First-principles data

Pd11CoTi2HfSc [Amm2, no. 38], double counting: fixed, bands: pbesol, kelvin: 600 by PBEsol+DMFT at 600 K with a fixed double counting, paramagnetic => paramagnet's gap by DMFT 0.0 eV, mass enhancement by DMFT 2.09, electronic heat capacity coefficient γ by DMFT, per formula unit 54.9 mJ/(mol K²), paramagnet's largest lasting local moment along one axis by DMFT 1.10 μB, largest instantaneous local moment along one axis by DMFT 1.65 μB
VO [Pm-3m, no. 221], double counting: following, bands: pbesol, kelvin: 600 by PBEsol+DMFT at 600 K, paramagnetic => paramagnet's gap by DMFT 0.0 eV, mass enhancement by DMFT 1.60, electronic heat capacity coefficient γ by DMFT, per formula unit 5.3 mJ/(mol K²), paramagnet's largest lasting local moment along one axis by DMFT 0.40 μB, largest instantaneous local moment along one axis by DMFT 1.80 μB
Be3Rh5Co4 [P4/mmm, no. 123], double counting: fixed, bands: r2scan, kelvin: 600 by r2SCAN+DMFT at 600 K with a fixed double counting, paramagnetic => paramagnet's gap by DMFT 0.0 eV, paramagnet's largest lasting local moment along one axis by DMFT 1.01 μB, largest instantaneous local moment along one axis by DMFT 1.70 μB
VAl3C3 [R3m], double counting: fixed, bands: r2scan, kelvin: 600 by r2SCAN+DMFT at 600 K with a fixed double counting, paramagnetic => paramagnet's gap by DMFT 0.0 eV, paramagnet's largest lasting local moment along one axis by DMFT 1.02 μB, largest instantaneous local moment along one axis by DMFT 1.95 μB
TaMnTe2 [P3m1, no. 156], double counting: fixed, bands: r2scan, kelvin: 600 by r2SCAN+DMFT at 600 K with a fixed double counting, paramagnetic => paramagnet's gap by DMFT 0.0 eV, lasting local moment by DMFT 1.92 μB, instantaneous local moment by DMFT 2.55 μB
NiCo [R-3m, no. 166], double counting: fixed, bands: pbesol, kelvin: 600 by PBEsol+DMFT at 600 K with a fixed double counting, paramagnetic => paramagnet's gap by DMFT 0.0 eV, mass enhancement by DMFT 2.07, electronic heat capacity coefficient γ by DMFT, per formula unit 26.8 mJ/(mol K²), paramagnet's largest lasting local moment along one axis by DMFT 0.80 μB, largest instantaneous local moment along one axis by DMFT 1.63 μB
Ti4NiMgN6 [P2_1/m, no. 11], double counting: fixed, bands: r2scan, kelvin: 600 by r2SCAN+DMFT at 600 K with a fixed double counting, paramagnetic => paramagnet's gap by DMFT 0.0 eV
CrTi3C4 [Pm-3m, no. 221], double counting: fixed, bands: r2scan, kelvin: 600 by r2SCAN+DMFT at 600 K with a fixed double counting, paramagnetic => paramagnet's gap by DMFT 0.0 eV, paramagnet's largest lasting local moment along one axis by DMFT 0.96 μB, largest instantaneous local moment along one axis by DMFT 2.09 μB
Co2Fe4Li5As6 [Cmm2, no. 35], double counting: fixed, bands: r2scan, kelvin: 600 by r2SCAN+DMFT at 600 K with a fixed double counting, paramagnetic => paramagnet's gap by DMFT 0.0 eV
Fe4Mn4Ti3Zr [P-4m2, no. 115], double counting: fixed, bands: pbesol, kelvin: 600 by PBEsol+DMFT at 600 K with a fixed double counting, paramagnetic => paramagnet's gap by DMFT 0.0 eV, mass enhancement by DMFT 2.02, electronic heat capacity coefficient γ by DMFT, per formula unit 103.8 mJ/(mol K²), paramagnet's largest lasting local moment along one axis by DMFT 0.99 μB, largest instantaneous local moment along one axis by DMFT 2.30 μB
Ti2Hf3N6 [C2/m, no. 12], double counting: fixed, bands: pbesol, kelvin: 600 by PBEsol+DMFT at 600 K with a fixed double counting, paramagnetic => paramagnet's gap by DMFT 0.0 eV, mass enhancement by DMFT 1.13, electronic heat capacity coefficient γ by DMFT, per formula unit 8.8 mJ/(mol K²), paramagnet's largest lasting local moment along one axis by DMFT 0.12 μB, largest instantaneous local moment along one axis by DMFT 1.41 μB
Rh5CoMg2B2 [P4/mbm, no. 127], double counting: fixed, bands: r2scan, kelvin: 600 by r2SCAN+DMFT at 600 K with a fixed double counting, paramagnetic => paramagnet's gap by DMFT 0.0 eV, paramagnet's largest lasting local moment along one axis by DMFT 1.84 μB, largest instantaneous local moment along one axis by DMFT 2.04 μB
Al17BeFe9 [P4/mmm, no. 123] by r2SCAN+DMFT at 600 K with a fixed double counting, paramagnetic => paramagnet's gap by DMFT 0.0 eV, mass enhancement by DMFT 1.10, electronic heat capacity coefficient γ by DMFT, per formula unit 11.0 mJ/(mol K²), largest instantaneous local moment along one axis by DMFT 1.56 μB, lasting local moment by DMFT 0.10 μB
Pd5V [P4/mmm, no. 123], double counting: fixed, bands: pbesol, kelvin: 600 by PBEsol+DMFT at 600 K with a fixed double counting, paramagnetic => paramagnet's gap by DMFT 0.0 eV, mass enhancement by DMFT 1.50, electronic heat capacity coefficient γ by DMFT, per formula unit 12.9 mJ/(mol K²), paramagnet's largest lasting local moment along one axis by DMFT 0.87 μB, largest instantaneous local moment along one axis by DMFT 2.09 μB
Pd3Fe2Ge3 [P6_3/mcm, no. 193], double counting: fixed, bands: r2scan, kelvin: 600 by r2SCAN+DMFT at 600 K with a fixed double counting, paramagnetic => paramagnet's gap by DMFT 0.0 eV, paramagnet's largest lasting local moment along one axis by DMFT 1.36 μB, largest instantaneous local moment along one axis by DMFT 2.09 μB
MnNbN [P4/nmm], double counting: fixed, bands: r2scan, kelvin: 600 by r2SCAN+DMFT at 600 K with a fixed double counting, paramagnetic => paramagnet's gap by DMFT 0.0 eV, paramagnet's largest lasting local moment along one axis by DMFT 0.86 μB, largest instantaneous local moment along one axis by DMFT 2.09 μB